Calculated properties

4-layer GaSe in the AbbA-BaaB-AbbA-BaaB stacking order, bottom-up stacking notation, uppercase anions; r2SCAN+rVV10 (remark: not checked against measurements); interlayer binding energy per interface 15.03 meV/Å²; potential step ΔV (upper minus lower vacuum) 0.0 mV; vertical 2D polarization (up is positive) 0.000 pC/m
amorphous indium gallium zinc oxide with an atomic ratio of In:Ga:Zn = 2:3:1, 12 Zn atoms, pristine, quenched model 7; r2SCAN meta-GGA (remark: not checked against measurements; a learned potential made the glass); mean initial-state 1s binding energy of the 7 Zn atoms bound to 4 O minus that of all Zn atoms -0.03 eV; mean initial-state 1s binding energy of the 5 Zn atoms bound to 5 O minus that of all Zn atoms 0.04 eV
ordered Ga0.5Al0.5Sb (space group #115), Be_Al defect, ordered alloy, under the most favorable growth conditions for the defect, Δμ_Be = 0 eV and Δμ_Al = -0.48 eV relative to the elemental phases; r2SCAN+rVV10 with HSE06 band edges (remark: not checked against measurements); defect formation energy ΔHD,q (q = -1, EF = EV) 0.67 eV; E_form (EF at midgap) 0.12 eV
amorphous In-Ga oxide (In:Ga = 1:1), H atom (neighbours Ga at 1.64 Å (which has 3 O), In at 1.85 Å (3 O); nearest O at 2.69 and 2.73 Å) at an O vacancy holding one H (charge -1; as H on metal; the missing O was bonded to 1 In and 2 Ga; nearest metals Ga at 1.7 Å, In at 2.0 Å, Ga at 3.0 Å, Ga at 3.5 Å and Ga at 3.5 Å); r2SCAN meta-GGA (remark: such values missed their lab check, which had only other elements; a learned potential made the glass; it may ionize in a larger cell; metals trap two of the electrons, and in HSE06 such forms are almost never as stable as charge +1; includes a lasting rearrangement of the glass); ²H quadrupole coupling constant C_Q 0.085 MHz; electric field gradient asymmetry parameter 0.25
the gas-phase dissociative ionization e⁻ + Ru(CO)(tBu-dad) → Ru(CO)⁺ + tBu-dad + 2 e⁻, tBu-dad: 1,4-di-tert-butyl-1,4-diazabutadiene; r2SCAN-D4//ωB97X-D3(BJ) (remark: not checked against measurements; a ground state's spin is unsure); thermochemical threshold Eth(0 K) 10.85 eV
monoclinic HfO2 (space group P21/c), S on O's site next to W on Hf's site, charge +1, spin 1/2, on the O site with 4 Hf at a mean 2.20 Å, about C1 symmetry, nucleus: O with 1 W at 1.86 Å and 2 Hf at 2.12 to 2.21 Å, 1.86 Å from the atom with the most spin; DD-PBE0 on HSE06 geometries; a_iso(¹⁷O) 2.44 MHz; anisotropic ¹⁷O hyperfine coupling constant b (A∥ = a + 2b) -7.32 MHz; e²qQ/h for ¹⁷O 2.46 MHz; net spin within the atom's Voronoi cell 0.041 electrons
tungsten disulphide, PKA on the W sublattice, 2H, bonded to 6 S, 150-atom periodic cell, 0 K, lattice optimised with r2SCAN+rVV10, four-index PKA direction [0.69 0.31 -1 -0.51], 31° from the closest bond, path 1.2 Å from the S atom lying 2.1 Å ahead, ER = 17.2 eV (single run); r2SCAN molecular dynamics; time to peak potential energy 231.9 fs; displacement of the primary knock-on atom from its lattice site at maximum potential energy 3.07 angstrom; shortest S-S interatomic distance in the supercell during the trajectory 2.34 angstrom; closest approach between any sulfur atom and any tungsten atom in the cell 1.97 angstrom; shortest W-W interatomic distance in the supercell during the trajectory 2.35 angstrom
2H-aluminum nitride, Mg_Al-Mg_Al associate, charge +1, spin 3/2, about C1 symmetry, nucleus: Mg with 4 N at 1.97 to 2.12 Å, part of the defect, 2.09 Å from the atom with the most spin; DD-PBE0 on HSE06 geometries (remark: the isotropic part lacks core polarization); ²⁵Mg isotropic hyperfine coupling constant 6.31 MHz; anisotropic ²⁵Mg hyperfine coupling constant b (A∥ = a + 2b) 0.78 MHz
BAs (F-43m) at a substitutional Zn doping level of 5.7×10²⁰ cm⁻³ (B-site dopant fraction x = 1.56%), periodically doped with neutral impurities, r2SCAN cell parameters from before doping, excluding SOC; HSE06 on r2SCAN geometries (remark: not checked against measurements); v_doped/v_undoped (band velocity at the Fermi surface, supercell folding corrected) 0.90; fraction of spectral weight remaining in the unfolded band at the Fermi surface (FS) 73 %; projection of the band onto Zn atoms at the Fermi surface 5.5 %; Fermi-surface band character from the original atom on the dopant site, before substitution 0.7 %
reaction Hf(CH3)2Cp2* + H* → Hf(CH3)2(Cp)* + CpH* on Si-terminated HfSi(210) (axes b < c < a); r2SCAN+rVV10//rev-vdW-DF2 (remark: this method puts whole depositions too far uphill); reaction energy E_rxn, non-interacting separate adsorbates -0.51 eV
bare RuAl(110) surface, ordered monolayer of the amine C10H6F17N (R-NH2 → RNH2*, R = 1H,1H,2H,2H-perfluorodecyl), molecules packed at 3.19 per nm², 2 to a cell; rev-vdW-DF2 (remark: this kind of calculation missed its lab check; r2SCAN+rVV10's magnetism here may be an artefact; such changes were mostly too negative); work function shift ΔΦ on coating -1.08 eV
amorphous indium gallium zinc oxide with an atomic ratio of In:Ga:Zn = 1:2:1, O atom (bonded to 3 Ga at 1.82 to 2.04 Å), pristine, quenched model 7; HSE06 on r2SCAN geometries (remark: such values missed their lab check; a learned potential made the glass); ¹⁷O quadrupolar coupling constant C_Q 6.35 MHz
beryllium telluride (space group #216), intrinsic stacking fault (ISF) on (111); PBEsol on r2SCAN geometries; planar fault energy 16.1 mJ/m²
α-cristobalite SiO2(101) with 4.9 single silanols per nm², gain peak (mostly the antisymmetric deformation of CH3 bonded to N) in the infrared difference spectrum (after less before, reacting groups only, field normal to the surface, 20 cm-1 line width) of the step Zr-O-H* + Hf(NMe2)4 → Zr-O-Hf(NMe2)3* + HNMe2 (earlier: ZrCl4 binds at O-H and loses Cl as HCl, then H2O replaces the grafted group's Cl with OH, releasing HCl (three times)), 1.6 nm² cell; r2SCAN+rVV10 (remark: such values missed their lab check in r2SCAN+rVV10; the product may have lower forms); harmonic frequency 1475 1/cm
structurally rearranged model of a-Si3N4 with F and NH species, one impact of a neutral 5 eV H atom, normal incidence, b(H) = 1.77 Å and b(N) = 1.30 Å, with H 0.7 Å above the top and N at it, Ts = 0 K, depth counted from the highest atom of the host, positive below; r2SCAN molecular dynamics (remark: one trajectory, not a mean; a learned potential made the glass); projectile depth d(t = 12.4 fs) 0.37 angstrom; projectile depth d(t = 14.7 fs) 0.45 angstrom; projectile depth d(t = 19.4 fs) 0.30 angstrom; projectile depth d(t = 26 fs) -0.10 angstrom; projectile depth d(t = 33.1 fs) -1.04 angstrom; projectile depth d(t = 37.5 fs) -1.92 angstrom
H-passivated Ge(110) (one H per top Ge atom) in which 0.7 H/nm² have been swapped for Cl, in-plane supercell area: 1.36 nm2; r2SCAN+rVV10 (remark: from a provisional projection); initial-state average ICOHP of the back bonds to Ge left unbroken, for surface Ge that gains 1 added Cl neighbors -5.32 eV; final-state average ICOHP of the unbroken back bonds to Ge of surface Ge atoms having 1 added Cl neighbors -5.32 eV
Ni (space group Fm-3m), free-standing 1.8 nm thick (111) film, 9 atomic layers, 300 K, current along [10-1]; RPBE on rescaled PBEsol geometries (remark: not checked against measurements); conductance per unit width in the ballistic limit (Fermi energy shifted by -0.2 eV) 35.8 G₀/nm; conductance per unit width in the ballistic limit (Fermi energy shifted by -0.1 eV) 36.6 G₀/nm; conductance per unit width in the ballistic limit (Fermi energy shifted by +0.1 eV) 37.7 G₀/nm; conductance per unit width in the ballistic limit (Fermi energy shifted by +0.2 eV) 34.2 G₀/nm
aqueous protolytic equilibrium [La(C3H3O4)(H2O)8]²⁺ ⇄ [La(C3H2O4)(H2O)8]⁺ + H⁺, ligand, in any protonation state: malonate; ωB97M-V/SMD//B3LYP-D4 with 12 explicit outer waters (remark: this method missed its lab check; the method's mean absolute error on like measurements is 1.6 log units); pK_a at 25 °C -0.8; ΔG°_rxn(25 °C) -4.3 kJ mol⁻¹
wurtzite ZnO (space group P63mc), Na on Zn's site next to S on O's site, in its lowest form at each charge; DD-r2SCAN (remark: not checked against measurements); algebraically smallest eigenvalue of Pij, the elastic dipole tensor, in the +1 charge state with EF at the valence-band edge (positive if the crystal expands) 11.4 eV; elastic dipole tensor, middle principal component, q = +1, EF at VBM, positive if the defect expands the lattice 18.7 eV; elastic dipole tensor, max. principal value (q = +1, EF at VBM, > 0 for expansion) 21.5 eV
interstitial O in amorphous In-Ga-Zn-O with an In:Ga:Zn atomic ratio of 1:1:2, at a site where it rests at charge 0 as a peroxide ion, with O bonded to Zn at 1.97 Å, In at 2.17 Å, and O bonded to Zn at 2.06 Å, Zn at 2.06 Å, Zn at 2.41 Å, Fermi level at the conduction band minimum, against ½O2; DD-PBE0 (remark: a learned potential made the glass; not checked against measurements, and a related check on crystals missed; a single hole may be bound too weakly; one site in one model); charged-state formation energy (q = -1) 0.13 eV
•N≡Ga3 dangling bond with an added F, near the interface of Al2SiO5 on GaN(0001), 1.2 Å deep in GaN, interface 2, N-face (000-1) GaN/Al2SiO5; HSE06 hybrid DFT (remark: one site in one model); net magnetic moment (spin only) in charge state +1 1 μ_B; shortest bond length of the F atom, to N, charge state +1 1.435 angstrom; intrinsic atomic orbital (IAO) partial charge of F in charge state +1 -0.20 e; largest atomic Hirshfeld spin population, on N, charge state +1 0.73 μ_B
elementary step CH3CNCH2* → CH3C* + CH2N* over Al/Cu-terminated CuAl2(101) (θ phase); optB88-vdW//rev-vdW-DF2 (remark: the same calculation in rev-vdW-DF2 missed its lab check); energy barrier for the surface reaction from the adsorbed initial state 1.32 eV
hexagonal lanthana (space group #164), Ti_La defect, charge +2, spin 1/2, about Cs symmetry, nucleus: La with 7 O at 2.34 to 2.80 Å, 2.8 Å from the atom with the most spin, mean of 2 alike; r2SCAN on HSE06 geometries; net spin within the atom's Voronoi cell -0.005 electrons
amorphous In-Zn-O with In:Zn = 1:3, O atom (bonded to 3 In and 1 Zn at 2.08 to 2.23 Å), pristine, quenched model 6; r2SCAN meta-GGA (remark: such values missed their lab check; a learned potential made the glass); ¹⁷O quadrupolar coupling constant C_Q -2.01 MHz; electric field gradient asymmetry parameter 0.19